Q: What does r²SCAN-L give for a chlorine dopant on a selenium site (site 2 of 4) in Hf2ZrSnSe8 in P2/m, No. 10 (1 out of 16)?
A: The DOS near EF (about ±0.4 eV) is 0.143 states/eV per atom.

Q: What does HSE06 give for Zr2PdSb3 in P-4m2, No. 115?
A: The DOS near EF (about ±0.4 eV) is 0.391 states/eV per atom.

Task: estimate the PBEsol result for a tin dopant on a vanadium site in TiVMo2N4 in P3m1, No. 156 (1 out of 4) (remark: doubtful: the cells may differ in a second way, such as a distortion that only some of them made, so their differences needn't come from the stated change).
Answer: DOS near EF (about ±0.4 eV) 0.440 states/eV per atom

Task: estimate the r2SCAN result for a germanium dopant on a nickel site (next to 8 Fe and 4 Mn) in Mn3Fe6PdNi2 in P4mm, No. 99 (1 out of 8).
Answer: DOS near EF (about ±0.4 eV) 0.601 states/eV per atom, spin polarisation near the Fermi level -49.11 % and largest single-site spin moment (m_max) 3.610 μ_B

Task: estimate the PBEsol+SOC result for a neutral vacancy on the terbium sublattice in TbNi4Au in F-43m, No. 216 (24-atom supercell).
Answer: DOS near EF (about ±0.4 eV) 1.890 states/eV per atom, total spin magnetic moment of the cell 23.09 μ_B, largest single-site spin moment (m_max) 5.827 μ_B and largest absolute orbital contribution to an atom's magnetic moment 1.242 μ_B

Task: estimate the SOGGA11 result for FePd2Cu in P4/mmm, No. 123.
Answer: DOS near EF (about ±0.4 eV) 0.769 states/eV per atom, spin polarisation near the Fermi level -39.99 % and largest single-site spin moment (m_max) 2.902 μ_B

Q: What does PBEsol give for a neutral vacancy on the tantalum sublattice (site 2 of 3) in Ta3Mo3C4 in P4mm, No. 99 (40-atom supercell)?
A: The DOS near EF (about ±0.4 eV) is 0.478 states/eV per atom.

Q: What does HSE06 give for a neutral vacancy on the zirconium sublattice in Zr2AlN in R-3m, No. 166 (52-atom supercell)?
A: The DOS near EF (about ±0.4 eV) is 0.303 states/eV per atom.

Q: What does optB86b-vdW give for a barium dopant on a calcium site in CaNiAsN in P4/nmm, No. 129 (1 out of 8)?
A: The DOS near EF (about ±0.4 eV) is 0.395 states/eV per atom.

Task: estimate the r2SCAN result for Au substituting for Ni (site 4 of 4) in Mn3Co3Ni4 in P4mm (25% Au) (remark: doubtful: it relaxed to a cell whose proportions differ from the given one's by over 8%).
Answer: DOS near EF (about ±0.4 eV) 0.680 states/eV per atom, spin polarisation near the Fermi level -58.15 %, total spin magnetic moment of the cell 19.68 μ_B and largest single-site spin moment (m_max) 3.885 μ_B

Task: estimate the HSE06 result for a neutral vacancy on the iron sublattice in BaFe2C2 in I4/mmm, No. 139 (25-atom supercell).
Answer: DOS near EF (about ±0.4 eV) 0.301 states/eV per atom

Q: What does optPBE-vdW give for Sb substituting for Pd (site 2 of 2) in TiAl3-type Pd3In in I4/mmm (1 in 24)?
A: The DOS near EF (about ±0.4 eV) is 0.464 states/eV per atom.

Q: What does BEEF-vdW give for a neutral Zr vacancy (site 1 of 2) in Zr3In in I4/mmm (36-atom cell)?
A: The DOS near EF (about ±0.4 eV) is 1.024 states/eV per atom.

Q: What does HSEsol give for a neutral platinum-on-silver antisite defect in PtAgCu6 in P4/mmm, No. 123 (32-atom supercell)?
A: The DOS near EF (about ±0.4 eV) is 0.190 states/eV per atom.

Task: estimate the BEEF-vdW result for TaRu2RhAl2 in P4mm, No. 99.
Answer: DOS near EF (about ±0.4 eV) 0.581 states/eV per atom

Q: What does HSE06 give for a neutral vacancy on the tantalum sublattice in TaMo7 in P4/mmm, No. 123 (32-atom supercell)?
A: The DOS near EF (about ±0.4 eV) is 0.474 states/eV per atom.

Q: What does HSE06 give for a chlorine dopant on a boron site in NbB2 in P-3m1, No. 164 (1 out of 36)?
A: The DOS near EF (about ±0.4 eV) is 0.281 states/eV per atom.

Q: What does r2SCAN give for a cadmium dopant on a tantalum site in A15 Ta3Sn (1 out of 24)?
A: The DOS near EF (about ±0.4 eV) is 0.740 states/eV per atom.

Q: What does HSE06 give for Sn4Sb3Te in Cmmm, No. 65?
A: The DOS near EF (about ±0.4 eV) is 0.415 states/eV per atom.

Task: estimate the LDA result for RuCuAl4 in P4/mmm, No. 123 (biaxially strained by +0.75% in the (001) plane).
Answer: DOS near EF (about ±0.4 eV) 0.484 states/eV per atom

Q: What does r2SCAN give for Mn21Au2C6 in R3m, No. 160 (near configuration) (remark: doubtful)?
A: The DOS near EF (about ±0.4 eV) is 0.750 states/eV per atom, the spin polarisation near the Fermi level is 4.10 %, the total spin magnetic moment of the cell is 12.86 μ_B and the largest single-site spin moment (m_max) is 3.052 μ_B.

Task: estimate the r²SCAN+D3(BJ)-ATM result for Hf6C5O in C2/m, No. 12.
Answer: DOS near EF (about ±0.4 eV) 0.183 states/eV per atom

Task: estimate the r2SCAN result for Ba2PdSn3 in Fmmm.
Answer: DOS near EF (about ±0.4 eV) 0.523 states/eV per atom

Q: What does SOGGA give for TiNb3MoNi in I4/mmm, No. 139?
A: The DOS near EF (about ±0.4 eV) is 0.964 states/eV per atom.

Q: What does rVV10 give for TiMo3S2Te6 in P3m1, No. 156?
A: The DOS near EF (about ±0.4 eV) is 0.359 states/eV per atom.

Task: estimate the BEEF-vdW result for a platinum dopant on an iridium site in A15 Cr3Ir (1 out of 8).
Answer: DOS near EF (about ±0.4 eV) 1.458 states/eV per atom

Q: What does r²SCAN+rVV10 give for a neutral vacancy on the aluminum sublattice (12-fold site) in CoAl6Si2 in P31m, No. 157 (27-atom supercell)?
A: The DOS near EF (about ±0.4 eV) is 0.311 states/eV per atom.

Q: What does PBEsol give for a neutral nickel-on-silver antisite defect in Ni4AgAl5 in P4/mmm, No. 123 (40-atom supercell)?
A: The DOS near EF (about ±0.4 eV) is 0.378 states/eV per atom.

Task: estimate the AM05 result for HfZrNbN2 in R3m.
Answer: DOS near EF (about ±0.4 eV) 0.366 states/eV per atom

Task: estimate the r2SCAN result for a titanium dopant on a tantalum site (site 2 of 2) in ordered Ta0.8Nb0.2Ir in P4/mmm, No. 123 (1 out of 16).
Answer: DOS near EF (about ±0.4 eV) 0.746 states/eV per atom

Q: What does rev-vdW-DF2 give for W3Ge in Pm-3n?
A: The DOS near EF (about ±0.4 eV) is 0.463 states/eV per atom.

Q: What does r2SCAN give for a lead dopant on an aluminum site in La3Al2O7 in I4/mmm, No. 139 (1 out of 8)?
A: The DOS near EF (about ±0.4 eV) is 0.093 states/eV per atom.